* cubic boron monophosphide, C_B, charge +1, no free-carrier scattering: HSE06 (partly with r²SCAN force constants) + T-matrix and Boltzmann transport (remark: the same calculation in r2SCAN missed its lab check on dopants that give free carriers) threshold defect concentration (lowering the lattice thermal conductivity at 300 K by 10%) 1.7e+20 cm⁻³
* alpha-aluminium oxide [#167], Ni_Al, charge -1, 2 unpaired electrons, no free-carrier scattering, averaged over directions: PBEsol (partly with r²SCAN force constants) + T-matrix and Boltzmann transport (remark: the same calculation in r2SCAN missed its lab check on dopants that give free carriers; the defect's scattering is probably a little low; leaves out scattering by the defect's spin or reorientation) threshold defect concentration (lowering the lattice thermal conductivity at 300 K by 10%) 6.1e+19 cm⁻³
* diamond (carbon), Be_C, charge -2, no free-carrier scattering: r²SCAN + T-matrix and Boltzmann transport (remark: this method missed its lab check on dopants that give free carriers) threshold defect concentration (lowering the lattice thermal conductivity at 300 K by 10%) 9.1e+18 cm⁻³, threshold defect concentration (lowering the lattice thermal conductivity at 300 K by 50%) 1.6e+20 cm⁻³
* 4H-SiC [P63mc], Au on C's site, 4H polytype, hexagonal (h) C site, charge +3, no free-carrier scattering, averaged over directions: r²SCAN + T-matrix and Boltzmann transport (remark: this method missed its lab check on dopants that give free carriers; the defect's scattering is probably a little low) threshold defect concentration (lowering the lattice thermal conductivity at 300 K by 10%) 1.5e+18 cm⁻³, threshold defect concentration (lowering the lattice thermal conductivity at 300 K by 50%) 3.5e+19 cm⁻³
* aluminium nitride, Ge_Al, charge +1, no free-carrier scattering, averaged over directions: r²SCAN + T-matrix and Boltzmann transport (remark: this method missed its lab check on dopants that give free carriers; the defect's scattering is probably a little low) threshold defect concentration (lowering the lattice thermal conductivity at 300 K by 10%) 8.7e+18 cm⁻³, threshold defect concentration (lowering the lattice thermal conductivity at 300 K by 50%) 1.3e+20 cm⁻³
* ZnInGaO4 [R3m], vacancy on O's site, ordered model, (1 Ga + 3 In)-coordinated O site, charge +2, no free-carrier scattering, averaged over directions: r²SCAN + T-matrix and Boltzmann transport (remark: this method missed its lab check on dopants that give free carriers; the defect's scattering is probably a little low; the real, disordered material conducts heat much less well; a lower structure may have been missed; this charge state may not be the stable one) threshold defect concentration (lowering the lattice thermal conductivity at 300 K by 10%) 5e+19 cm⁻³
* zinc-blende GeSi, Ga_Ge, ordered model, charge -1, no free-carrier scattering: r²SCAN + T-matrix and Boltzmann transport (remark: this method missed its lab check on dopants that give free carriers; the real, disordered material conducts heat much less well) threshold defect concentration (lowering the lattice thermal conductivity at 300 K by 10%) 1e+20 cm⁻³
* gallium(III) nitride, F_N, charge +2, no free-carrier scattering, averaged over directions: HSE06 (partly with r²SCAN force constants) + T-matrix and Boltzmann transport (remark: the same calculation in r2SCAN missed its lab check on dopants that give free carriers; the defect's scattering is probably a little low) threshold defect concentration (lowering the lattice thermal conductivity at 300 K by 10%) 5.5e+18 cm⁻³, threshold defect concentration (lowering the lattice thermal conductivity at 300 K by 50%) 9.7e+19 cm⁻³
* zinc(II) oxide, V_Zn, charge -2, no free-carrier scattering, averaged over directions: PBEsol (partly with r²SCAN force constants) + T-matrix and Boltzmann transport (remark: the same calculation in r2SCAN missed its lab check on dopants that give free carriers; the defect's scattering is probably a little low; a lower structure may have been missed; this charge state may not be the stable one; rough, as an atom is too loosely held to be harmonic) threshold defect concentration (lowering the lattice thermal conductivity at 300 K by 10%) 6.1e+18 cm⁻³, threshold defect concentration (lowering the lattice thermal conductivity at 300 K by 50%) 8.2e+19 cm⁻³
* c-boron nitride, Fe_i, charge +2, no free-carrier scattering: HSE06 (partly with r²SCAN force constants) + T-matrix and Boltzmann transport (remark: the same calculation in r2SCAN missed its lab check on dopants that give free carriers; the defect's scattering is probably a little low; from a small supercell, whose images affect the defect strongly; rough, as a distortion around the defect is nearly unstable) threshold defect concentration (lowering the lattice thermal conductivity at 300 K by 10%) 1.5e+18 cm⁻³, threshold defect concentration (lowering the lattice thermal conductivity at 300 K by 50%) 2.2e+19 cm⁻³
* gallium(III) arsenide, S_As, charge +1, no free-carrier scattering: HSE06 (partly with r²SCAN force constants) + T-matrix and Boltzmann transport (remark: the same calculation in r2SCAN missed its lab check on dopants that give free carriers; the defect's scattering is probably a little low) threshold defect concentration (lowering the lattice thermal conductivity at 300 K by 10%) 5.8e+19 cm⁻³, threshold defect concentration (lowering the lattice thermal conductivity at 300 K by 50%) 8.8e+20 cm⁻³
* elemental silicon, Cl_i, charge +1, no free-carrier scattering: PBEsol (partly with r²SCAN force constants) + T-matrix and Boltzmann transport (remark: the same calculation in r2SCAN missed its lab check on dopants that give free carriers; from a small supercell, whose images affect the defect strongly; rough, as an atom is too loosely held to be harmonic) threshold defect concentration (lowering the lattice thermal conductivity at 300 K by 10%) 8.6e+18 cm⁻³, threshold defect concentration (lowering the lattice thermal conductivity at 300 K by 50%) 1.8e+20 cm⁻³
* germanium, Zr_Ge, neutral, Zr relaxed off the site: r²SCAN + T-matrix and Boltzmann transport (remark: this method missed its lab check) threshold defect concentration (lowering the lattice thermal conductivity at 300 K by 10%) 5e+18 cm⁻³, threshold defect concentration (lowering the lattice thermal conductivity at 300 K by 50%) 8.6e+19 cm⁻³